First-principles data

With r2SCAN, we obtain for full-Heusler Sr$_2$AuBi a volume of 32 Å³ per atom.
In the lab, ZrSi2 (Cmcm) shows a formation enthalpy of -159 kJ/mol (C49, 298 K). Calculations on C49 ZrSi$_2$ with r2SCAN yield an E$_f$ of -0.7 eV per atom.
Calculations on the (101) surface of CuMnGaS3 (space group C2221) (against: InP) with band alignment (HSE06, as a correction to r²SCAN+rVV10) yield a conduction-band discontinuity with respect to InP (HSE06 hybrid functional, lowest-energy surface) of 0.51 eV, a hybrid-functional (HSE06) hole barrier ΔE$_v$ from InP for the most stable surface of 0.70 eV and a minimum band offset relative to InP (HSE06) of 0.51 eV.
Experimentally, B2O3 (phase not stated) has a mean surface energy of 0.096 J/m² (solid). With r2SCAN, we obtain for β-B$_2$O$_3$ (110) (space group Cmc2$_1$, #36) a surface energy per unit area of 0.6 J m⁻².
Calculations on Sc$_6$NiTe$_2$ (space group P-62m, #189) with r2SCAN yield a volume of 22 Å³ per atom.
With PBEsol, we obtain for Sr8Bi5As (space group I-4) a ρ$_{calc}$ of 6.19 g/cm3, a decomposition energy (negative if stable) of 33 meV/atom and a density of states at the Fermi energy of 0.77 per eV per atom.
Calculations on Ba$_2$Sn$_3$O$_8$ (space group C2/m, #12) with r2SCAN yield a ρ$_{calc}$ of 5.98 g/cm3, a decomposition energy (negative if stable) of 46 meV/atom and a cohesion energy of 5.09 eV per atom.
Calculations on GdY$_2$Ni$_9$ (space group R-3m, #166) with r2SCAN yield a largest atom-resolved magnetic moment of 7.10 μ_B, a magnetisation μ$_{0M}$ of 0.36 T, an abs((N_↑ − N_↓)/(N_↑ + N_↓)) at E$_F$ of 36 % and an energy by which FM order is favored over the best competing order of -59 meV per magnetic atom.
Calculations on Ni3O2(BO3) (space group Pbam) with HSE06 yield a theoretical E$_g$ (direct) of 1.75 eV, a ρ$_{calc}$ of 5.47 g/cm3 and a decomposition energy (negative if stable) of 2 meV/atom.
Calculations on Ti$_2$MoCu (space group P4/mmm, #123) with r2SCAN yield a bulk elastic modulus of 152 GPa.
Calculations on Cu$_2$HgSiSe$_3$S (space group Pmn2$_1$, #31) with HSE06 yield a theoretical E$_g$ (direct) of 1.24 eV and a theoretical band gap in the presence of spin-orbit coupling of 1.20 eV.
Calculations on Ni3ZnC (space group Pm-3m) with r2SCAN yield a shear modulus of elasticity of 62 GPa and an E of 169 GPa.